Compound & Symmetry & System & Theory & Result \\
\hline
cubic PuAl$_3$ & - & - & LDA & density of states N(E) averaged over approximately E$_F$ ± 0.4 eV 1.067 states/eV per atom; maximum site-projected spin moment 4.743 μ_B \\
Ti$_6$MoCu & Cmmm, no. 65 & - & r2SCAN & density of states N(E) averaged over approximately E$_F$ ± 0.4 eV 1.256 states/eV per atom; total energy with respect to the I4/mmm-ordered phase 1.540 meV per atom \\
Sc$_2$TiN$_3$ & Cmmm, no. 65 & - & r2SCAN+SOC & density of states N(E) averaged over approximately E$_F$ ± 0.4 eV 0.216 states/eV per atom \\
Cu$_4$Cd$_3$SnBi$_4$ & P-43m, no. 215 & - & PBEsol+D3(BJ) & density of states N(E) averaged over approximately E$_F$ ± 0.4 eV 0.358 states/eV per atom \\
Sc$_3$Fe$_2$Ru$_6$Ni & R-3m, no. 166 & - & EV93 & density of states N(E) averaged over approximately E$_F$ ± 0.4 eV 1.087 states/eV per atom; degree of spin polarisation around E$_F$ -21.83 %; maximum site-projected spin moment 2.264 μ_B \\
Mn$_2$Ir$_5$Rh$_5$ & Pmmm, no. 47 & +3% shear, axes [010] and [100] & PBEsol & density of states N(E) averaged over approximately E$_F$ ± 0.4 eV 1.037 states/eV per atom; degree of spin polarisation around E$_F$ 22.17 %; maximum site-projected spin moment 2.542 μ_B; total energy per atom referenced to zero strain 8.988 meV per atom; shear stress 7.035 GPa \\
Ca$_2$YFe$_3$O$_8$ & P4/mmm, no. 123 & - & GAM & density of states N(E) averaged over approximately E$_F$ ± 0.4 eV 0.301 states/eV per atom; degree of spin polarisation around E$_F$ -47.16 %; maximum site-projected spin moment 3.926 μ_B \\
YTiAu$_6$ & P1, no. 1 & - & WC & density of states N(E) averaged over approximately E$_F$ ± 0.4 eV 0.508 states/eV per atom \\